DFT results

formula; symmetry; theory; result
BaTi2Al20; Fd-3m; r2SCAN meta-GGA; "crystallographic density Dx 3.20 g/cm3; energy relative to competing phases 39 meV/atom; cohesive energy Ec 3.79 eV/atom; electronic DOS g(EF) 0.29 per eV per atom"
MgN₄SiW; R3; r2SCAN meta-GGA; mean atomic volume 13.3 Å³ per atom
AlCo₆Ga₂Ta₃; Immm; r2SCAN meta-GGA; "rms Fermi velocity 4.98 10⁵ m/s; ħω_p,a 3.09 eV; plasma frequency along the b axis 2.93 eV; plasma frequency ωp along c 3.15 eV"
Bi₂O₅Sr₂; Pnma; HSE06 hybrid DFT; calculated Eg 3.18 eV
AsPRu; P2₁/c; r2SCAN meta-GGA; mean atomic volume 15.7 Å³ per atom
GeNi₄Si₃; P2₁/m; r2SCAN meta-GGA; magnetic moment 0.00 μ_B/atom
LiRhZn₂; Fm-3m; r2SCAN meta-GGA; formation energy from the elements -0.42 eV/atom
Ba₂HfNiO₆; P-3m1; r2SCAN+U; calculated Eg 1.82 eV